Calculated properties

At the TASK level, V_Ga decorated with H near the a-HfO2/a-InGa3Zn2O8 interface (3.0 Å into the a-InGa3Zn2O8 from interface 1) (remark: one site in one model; one charge is only metastable; the passivant doesn't stay bonded at the defect; the defect moves or rebonds away from this site; includes a wider rearrangement of the stack; its depth differs with its charge; the same calculation in HSE06 missed its lab check) shows a (+2/+1) charge transition level above the VBM of amorphous InGa3Zn2O8 of -1.10 eV.

According to HSE06, O-vacancy defect near the interface of an amorphous Al2O3 film on amorphous InGa3Zn2O8 (at a depth of 0.3 Å in amorphous InGa3Zn2O8 from interface 1, with 1 Al, 1 Ga and 1 Zn nearest neighbors) (remark: one site in one model; a metastable level; the glass itself may hold the carrier; not converged with the cell's size; this method missed its lab check) has a (+1/0) charge transition level above the VBM of amorphous InGa3Zn2O8 of 2.14 eV, a depth of the (+1/0) defect level below the conduction band edge of amorphous InGa3Zn2O8 of 0.73 eV, a (+1/0) charge transition level above the VBM of amorphous Al2O3 of 1.88 eV and a depth of the (+1/0) defect level below the conduction band edge of amorphous Al2O3 of 3.56 eV.